Calculated properties

Cu2FeSiSe4 (I-42m, no. 121) was studied in r²SCAN, where its hole mass (in the ab plane) equals 1.8 m_e and its hole mass (along c) equals 1.6 m_e.
Within r2SCAN+rVV10, CsRbFe2Se4 (C2, no. 5) is found to have a mean electron mass of 4.70 electron masses.
MgTi2O4 (P1) was studied in HSE06, where its sizes of the largest moments within atomic spheres (Ti) equals 0.72 μB.
Na4Ce3PaSe8 (R-3m) was studied in r2SCAN+rVV10, where its volume equals 27.1 Å³ per atom.
Within HSE06, LiCa2LaSe4 (P2/m) is found to have a calculated least direct gap of 2.11 eV and a calculated band gap with spin-orbit coupling of 2.01 eV.
Within r2SCAN+U+rVV10, NaTlCo2Cl6 (C2/c) is found to have an energy of formation of -1.21 eV per atom.
Pb2CoWO6 (C2/m, no. 12) was studied in r2SCAN+U, where its electron density of states mass equals 1.3 m_e, its effective density of conduction states at 300 K equals 3.9e+19 per cm³, its distance to the next conduction band of its spin equals 0.22 eV, its hole mass equals 2.7 m_e, its hole density of states mass equals 3.9 m_e and its effective density of valence states at 300 K equals 2e+20 per cm³.
Tb2ZrS5 (Pnma, no. 62) was studied in r²SCAN, where its shear modulus equals 48.8 GPa, its Young's modulus equals 124 GPa, its Poisson ratio equals 0.27, its density equals 5.77 g/cm³, its hydrostatic bulk modulus equals 90.4 GPa and its universal anisotropy index equals 0.10.
Within HSE06, SrWF6 (R-3) is found to have a calculated band gap of 2.09 eV.
MgFe2SbO6 (P1, no. 1) was studied in r2SCAN+U, where its volume equals 10.8 Å³ per atom.
Nb2Cr (I4/mmm, no. 139) was studied in r²SCAN, where its interband ε2 (0.5 eV) equals 72, its interband ε2 (0.75 eV) equals 41, its interband ε2 (1 eV) equals 33, its interband ε2 (1.25 eV) equals 34, its interband ε2 (1.5 eV) equals 36 and its interband ε2 (2 eV) equals 32.
Sr2Ir3ZnGe4 (P-4m2) was studied in r²SCAN, where its electrons per atom (filled shells, Ge 4p) equals 3.1 and its band centre from the Fermi level (filled shells, Ge 4p) equals -3.57 eV.
BaPt2S4 (P2_1/m, no. 11) was studied in r²SCAN, where its energy of formation equals -1.04 eV per atom.
ordered Ca2Mg0.5Zn2.5 (P4/mmm, no. 123) was studied in r²SCAN, where its resistivity times mean free path along worst axis equals 11.4 ×10⁻¹⁶ Ω m².
Hf2Pd2Al (P4/mbm, no. 127) was studied in r²SCAN, where its calculated band gap equals 0.00 eV.
BiPdPtO6 (P-31c, no. 163) was studied in r²SCAN, where its colour CIELAB (L*) equals 59, its colour CIELAB (a*) equals 0.00, its colour CIELAB (b*) equals 4 and its colour CIELAB (C*) equals 4.
TaHS (P-3m1, no. 164) was studied in r2SCAN+rVV10, where its reflectance (450 nm) equals 39 %, its reflectance (550 nm) equals 37 %, its reflectance (633 nm) equals 37 % and its reflectance (650 nm) equals 37 %.
Mg5RhPd6 (Immm, no. 71) was studied in r²SCAN, where its mean interband ε2 from 800 to 2500 nm equals 46.
Within r²SCAN, Y2CoSn4 (Amm2) is found to have a net moment of 0.00 μB per atom.
Ag2Pt2O7 (Fd-3m, no. 227) was studied in r²SCAN, where its unscreened plasma energy of free electrons equals 1.55 eV, its lowest plasmon equals 7.88 eV, its plasmonic quality −ε1/ε2 at 633 nm equals 0.14, its sunlight absorbed by an opaque piece equals 59 %, its daylight through a 10 nm film equals 67 % and its mean interband ε2 from 800 to 2500 nm equals 22.
Within r2SCAN + spin-orbit coupling, C12H13CdCl2N5 (P-1, no. 2) is found to have a valence spin splitting of 0.00 meV, a valence spin splitting coefficient α of 0.00 eV Å, a conduction spin splitting of 0.00 meV and a conduction spin splitting coefficient α of 0.00 eV Å.
Within r2SCAN+U, Ti4CO5 (C2/m, no. 12) is found to have an interband ε2 (3 eV) of 2.0 and an interband ε2 (5 eV) of 6.3.
Within r²SCAN, K3YV2O8 (P-3m1) is found to have a mean Bader charge (K) of 0.87 e, a mean Bader charge (Y) of 2.28 e, a mean Bader charge (V) of 2.24 e and a mean Bader charge (O) of -1.17 e.
Ti3Ru4Si (R-3m, no. 166) was studied in r²SCAN, where its volume equals 13.9 Å³ per atom.